DFT results

Formula; Case; Functional; Remark; Result
fluorine interstitial impurity at the Σ3 (112)[1-10] symmetric tilt grain boundary of CsCl-type RhAl; one solute atom per 0.87 nm²; RPBE; not checked against measurements; lowest segregation energy relative to an interstitial site in bulk RhAl (negative = favored) -1.48 eV
RhAl(110)/α-quartz SiO₂(0001) CSL heterointerface (O-terminated SiO₂) with interstitial H; most stable interstitial site, one solute atom per 1.25 nm², matched at 10:6 surface cells, rotated by 0°, SiO2 strained by 0.9% and -1.1%; r2SCAN meta-GGA; "not checked against measurements; an idealized interface, with no sites tried inside the SiO2; the partner has distorted"; energy of the segregated solute minus that of the solute at an interstitial site in bulk RhAl -2.07 eV